Calculated properties

## CsCoF<sub>3</sub> (P6<sub>3</sub>/mmc)
r2SCAN+rVV10 results
remark: doubtful: the run may have ended in a false, metastable or unconverged electronic or spin state
computed band gap: 0.7 eV

## ordered In<sub>0.5</sub>Ga<sub>0.5</sub>S (P2<sub>1</sub>/m)
GW (G0W0 from PBEsol) results
computed band gap: 1.7 eV